{"formula": "Ru3Rh intermetallic", "sg": "Pm-3m, #221", "case": "under biaxial strain of +3% in the (110) plane, other dimensions fixed", "xc": "DFT-PBEsol", "mean density of states in a window of roughly ±0.2 eV centred on EF [states/eV per atom]": 1.057, "mean Fermi speed [10⁵ m/s]": 5.697, "E_strained − E_unstrained [meV atom⁻¹]": 55.92, "mean in-plane normal stress in the tension-positive convention [GPa]": 20.59}
{"formula": "tetragonal SnO", "xc": "DFT (LDA)", "mean density of states in a window of roughly ±0.2 eV centred on EF [states/eV per atom]": 0.073}
{"formula": "Au2In intermetallic", "sg": "P63/mmc, #194", "case": "at 2.5 GPa", "xc": "DFT-PBE", "mean density of states in a window of roughly ±0.2 eV centred on EF [states/eV per atom]": 0.264}
{"formula": "cobalt vanadium selenide CoV2Se4", "sg": "C2/m, #12", "xc": "DFT (LDA)", "mean density of states in a window of roughly ±0.2 eV centred on EF [states/eV per atom]": 0.740}
{"formula": "Hg2Sn2SeTe3", "sg": "P4/mmm, #123", "case": "in the Pb2Sn2SeTe3 lattice", "xc": "DFT-PBE", "mean density of states in a window of roughly ±0.2 eV centred on EF [states/eV per atom]": 0.413}
{"formula": "NiCu7 intermetallic", "sg": "C2/m, #12", "xc": "DFT (LDA)", "mean density of states in a window of roughly ±0.2 eV centred on EF [states/eV per atom]": 0.362, "Voigt–Reuss–Hill shear modulus [GPa]": 73.15, "Young's modulus E in the Hill approximation [GPa]": 196.4}
{"formula": "CoPt2NiAl4", "sg": "Amm2", "case": "+4.5% biaxial strain in the (001) plane, other dimensions held", "xc": "DFT-PBE", "mean density of states in a window of roughly ±0.2 eV centred on EF [states/eV per atom]": 0.550}
{"formula": "manganese arsenide MnAs", "sg": "P63/mmc, #194", "case": "wurtzite input cell", "xc": "DFT (LDA)", "remark": "not the ground state", "mean density of states in a window of roughly ±0.2 eV centred on EF [states/eV per atom]": 0.856, "degree of spin polarisation around EF [%]": -21.28, "largest atomic spin magnetic moment [μ_B]": 2.377, "ΔE (vs. Pnma phase) [meV atom⁻¹]": 501.7, "expt.": "ordered moment = 2.7 μB (powder, for Mn, 293 K, form factor extrapolated to H = 0, neutron diffraction)"}
{"formula": "ordered TiS1.5Se0.5", "sg": "P3m1, #156", "xc": "DFT (r2SCAN)", "remark": "doubtful", "mean density of states in a window of roughly ±0.2 eV centred on EF [states/eV per atom]": 0.144}
{"formula": "mercury telluride HgTe", "sg": "P63/mmc, #194", "xc": "optB88-vdW", "mean density of states in a window of roughly ±0.2 eV centred on EF [states/eV per atom]": 0.407, "mean Fermi speed [10⁵ m/s]": 5.771, "Voigt–Reuss–Hill shear modulus [GPa]": 9.03, "Young's modulus E in the Hill approximation [GPa]": 25.63, "ΔE relative to the WZ phase [meV atom⁻¹]": 84.28, "vt (polycrystal) [km s⁻¹]": 0.986, "expt.": "HgTe (F-43m): shear modulus = 14.6 GPa (290 K, Hill average from single-crystal stiffnesses), Young's modulus = 39.4 GPa (290 K, Hill average from single-crystal stiffnesses)"}
{"formula": "WTi2", "sg": "I4/mmm", "xc": "PBE+SOC", "mean density of states in a window of roughly ±0.2 eV centred on EF [states/eV per atom]": 1.657, "mean Fermi speed [10⁵ m/s]": 2.582}
{"formula": "ordered Ga2S1.5Te1.5", "sg": "Immm, #71", "xc": "DFT (LDA)", "mean density of states in a window of roughly ±0.2 eV centred on EF [states/eV per atom]": 0.396}